Calculated properties

Task: estimate the DFT-PBE result for the (1 1 0) facet of rock-salt titanium mononitride in Fm-3m, No. 225 (9.0-Å-thick slab).
Answer: work function Φ 3.1 eV
Experiment gives TiN (Fm-3m) a work function of 4.7 eV.

Task: estimate the MACE-MPA-0 (machine-learned potential) result for Ti$_{2}$N$_{2}$O in Cmc2$_{1}$, No. 36.
Answer: arithmetic mean of the Voigt and Reuss shear moduli 25.73 GPa and Young's modulus E in the Hill approximation 68.71 GPa